Computed values

* tetragonal Ti₂Ga₂Al (#83): r2SCAN meta-GGA (remark: metallic, and in good metals electrons carry most of the heat) K/G 1.44, longitudinal wave velocity 6.41 km/s, shear wave velocity 3.85 km/s, average elastic wave velocity vm 4.26 km/s, Debye characteristic temperature 508 K, lower limit of lattice thermal conductivity 1.3 W/(m·K)